Computed values

With r2SCAN+rVV10, we obtain for a-Sn12Ge35S53 (remark: a learned potential made the glass) a density of 3.814 g/cm³, a Young's modulus of 30.174 GPa, a mean coordination of 2.873, a mean bond length of 2.407 Å and a formation energy of -0.250 eV/atom.

With r²SCAN, we obtain for amorphous Fe57Co21Ta12Cr10 alloy (remark: a learned potential made the glass) a harmonic heat capacity (500 K) of 0.340 J/(g K) and a harmonic heat capacity (600 K) of 0.343 J/(g K).

With r2SCAN+rVV10, we obtain for amorphous Al79Zr21 oxynitride with 25% N (remark: a learned potential made the glass; this method failed its lab check; its conductivities tend to be low) a Allen-Feldman thermal conductivity (100 K) of 0.494 W/(m K), a Allen-Feldman thermal conductivity (150 K) of 0.772 W/(m K), a Allen-Feldman thermal conductivity (200 K) of 0.987 W/(m K), a Allen-Feldman thermal conductivity (250 K) of 1.15 W/(m K), a Allen-Feldman thermal conductivity (400 K) of 1.42 W/(m K) and a Allen-Feldman thermal conductivity (500 K) of 1.50 W/(m K).

Calculations on a S-for-Ga substitution in a-Ga40O60 (average over sites) with HSE (remark: this method missed its lab check; a learned potential made the glass; often inside a band) yield a vertical level above valence band (charge +2 to +3) of -0.29 eV and a vertical level below conduction band (charge +2 to +3) of 4.04 eV.

Calculations on amorphous 70.5HfO2·24.2TiO2·5.3Nb2O5 with r2SCAN+rVV10 (remark: a learned potential made the glass) yield an electronic dielectric constant of 4.61 and a static dielectric constant of 21.2.

Calculations on a-P9Te40Se51 with r2SCAN+rVV10 (remark: a learned potential made the glass) yield a harmonic heat capacity (500 K) of 0.261 J/(g K) and a harmonic heat capacity (600 K) of 0.262 J/(g K).

Calculations on a-As35Te53S12 with r2SCAN+rVV10 (remark: a learned potential made the glass) yield a density of 5.07 g/cm³.

Calculations on a Ti-for-Hf substitution in a-Hf33.33O66.67 (average over sites) with HSE (remark: this method missed its lab check; a learned potential made the glass) yield a vertical level above valence band (charge -2 to -1) of 4.19 eV and a vertical level below conduction band (charge -2 to -1) of 1.43 eV.

Calculations on a-Ge22Te15S63 with r2SCAN+rVV10 (remark: a learned potential made the glass) yield a density of 3.108 g/cm³, a Young's modulus of 13.514 GPa, a mean coordination of 2.467, a mean bond length of 2.282 Å and a formation energy of -0.153 eV/atom.

Calculations on amorphous Zr55Nb25Al20 oxide with r2SCAN+rVV10 (remark: a learned potential made the glass; this method failed its lab check; its conductivities tend to be low) yield a Allen-Feldman thermal conductivity at 300 K of 1.01 W/(m K) and a thermal diffusivity at 300 K of 0.409 mm²/s.

With r2SCAN+rVV10, we obtain for amorphous Si28Te72 (remark: a learned potential made the glass) a density of 4.55 g/cm³.

Calculations on amorphous 40.4Bi2O3·35.1Al2O3·24.6TeO2 with r2SCAN+rVV10 (remark: a learned potential made the glass; this method failed its lab check; its conductivities tend to be low) yield a Allen-Feldman thermal conductivity (600 K) of 0.634 W/(m K).